Computed values

| Crystal | Case | Method | Remark | Reaction energy with the products still adsorbed, referenced to the separated reactants [eV] | ΔE_rxn (separated reactants → separated products) [eV] | ΔE_des (gaseous product) [eV] |
|---|---|---|---|---|---|---|
| β-Si3N4(0001) surface terminated with 6.0 Si-H and 6.0 NH groups per nm² | reaction Si-H* + RuCp2 → Si-Ru(C5H5)* + CpH (RuCp2 = bis(cyclopentadienyl)ruthenium), surface cell area 1.50 nm² | ωB97M-V//r2SCAN+rVV10 | not checked against measurements | 1.64 | 2.04 | 0.39 |